DFT results

## gas-phase reaction AsEt2 → AsEt + Et
PBE0-D3(BJ) results
bond dissociation enthalpy (BDE) at 298 K: 235.8 kJ/mol
reaction entropy change at 298 K, 1 bar: 187 J/(mol K)

## epsilon-Cu3Sn (Pmmn), (011) top surface, current along [100], single crystal with fully diffuse surfaces, with the a axis shorter than b
r²SCAN + a Boltzmann size-effect model results
remark: not checked against measurements; its bulk resistivity comes from a calculation that missed its lab check
295 K resistivity of a square nanowire, 5 nm × 5 nm cross-section: 22.8 uOhm cm
295 K resistivity of a square nanowire, 10 nm × 10 nm cross-section: 14.1 uOhm cm
295 K resistivity of a square nanowire, 20 nm × 20 nm cross-section: 9.55 uOhm cm

## a free-standing (100) film of 8 cation layers cut from tetragonal (P42/nmc) ZrO2, indexed on a 3.6 × 3.6 × 5.2 Å cell, with 3 HCl taken up on each face per 37 Å² cell
r²SCAN on r²SCAN+rVV10 geometries results
remark: not checked against measurements; some molecules are loosely bound and turn easily; sensitive to the arrangement of H
absolute value of the vacuum-level discontinuity across the film: 0.00 eV

## Mg-doped polar orthorhombic HfO2 (Pca2₁) with Mg on 3.12% of cation sites and charge-compensating vacancies on 1.56% of O sites, (111)-oriented film at -3% biaxial strain, single Hf31MgO63 special quasirandom structure
PBEsol results
remark: not checked against measurements
cell parameter a: 5.154 Å
lattice constant b: 4.973 Å
lattice parameter c: 5.007 Å

## amorphous Ga2O3, O atom (neighbours Ga at 1.87 Å (which has 4 O), Ga at 1.94 Å (4 O), Ga at 2.22 Å (6 O); H at 1.86 Å; 1.86 Å from the defect) with the most spin in its sphere at interstitial H (charge 0; as H on metal; nearest metals Ga at 1.8 Å, Ga at 2.3 Å, Ga at 2.7 Å, Ga at 3.0 Å and Ga at 3.0 Å)
LAK on r²SCAN geometries results
remark: a learned potential made the glass; this form is never the stable one in HSE06
spin-up minus spin-down s-electron count in the atomic PAW sphere: 0.013 electrons
p contribution to the atom's net spin in its projector augmented-wave (PAW) sphere: 0.329 electrons

## Th solute atom at a CSL interface of Ir(111) and Ti(0001), one impurity atom per 1.02 nm², near-coincidence match of 16:13 surface cells, in-plane rotation 13.9°, misfit accommodated by straining the titanium 2.7% and 2.7%
r2SCAN results
remark: this method missed its lab check; an idealized interface, with no sites tried inside the Ti; the interface's composition is only metastable; a lower structure may exist; the conductor would break within itself first
Rice-Wang ΔW_sep per solute, solute retained on the cleaved Ti surface (< 0 embrittling): 0.52 eV
W_sep(segregated) − W_sep(clean), solute on the Ti free surface: 0.08 J m⁻²

## otherwise hydrogen-covered GaN(0001) surface, reaction NH3(g) + CH3* → NH2* + CH4(g) (exchange with a surface group; the molecule's H atom bonds to the surface group's C atom, and the rest of the molecule stays on the surface) at a surface In atom next to Ga, fractional H surface coverage 0.75, Ga-H at a neighbouring site, slab supercell with 1.05 nm² surface area per side
r²SCAN+rVV10 results
remark: not checked against measurements
ΔE‡ (from the adsorbed state): 1.46 eV
transition-state energy relative to the separated reactants: -0.46 eV
reverse activation barrier measured from the adsorbed final state: 0.80 eV

## Mg_2 cluster on monolayer WSe2, no reaction with the surface
PBEsol results
remark: the same calculation in r2SCAN+rVV10 missed its lab check; the heaped form may be barely stable, or a saddle
energy of the heaped or upright form less the flat-lying form: 0.33 eV

## dissociation of SiH2(NH2)2 into SiH(NH2)2 and H in the gas phase
PBE0-D3(BJ)//ωB97X-D3(BJ) results
remark: not checked against measurements
0 K bond dissociation energy: 3.74 eV

## CoSi2 (Fm-3m), interstitial Ni
r2SCAN results
remark: not checked against measurements
formation energy relative to the most stable Ni site in the extreme Co-rich limit, where a native defect has zero formation energy: 0.41 eV
formation energy relative to the most stable Ni site in the extreme Si-rich limit, where a native defect has zero formation energy: 1.34 eV
formation energy relative to the most stable Ni site, at the midpoint of the chemical potential range: 0.88 eV

## bare (110)-oriented molybdenum surface, C atom (in C8H10O2Ru; bonded to O and Ru, and to 3 Mo of the surface; one of 2 alike) of reacted tricarbonyl(2,3-dimethylbutadiene)ruthenium (split into C8H10O2Ru (on Mo) and CO (on Mo)), surface concentration Γ = 0.89 nm⁻²
RPBE ΔSCF on r²SCAN+rVV10 geometries results
remark: its lab check passed, but had no case like this; other products may be lower
E_B(C 1s) (E_F = 0, calibrated to one experimental line): 284.56 eV

## carbon (Fd-3m), intrinsic stacking fault (ISF) on (111), ε_zz = +3% (z ∥ plane normal), enthalpy at the corresponding fixed σ_zz, repeat distance 49 Å
HSE06 on r²SCAN geometries results
remark: not checked against measurements
calculated band gap of the unfaulted crystal: 5.176 eV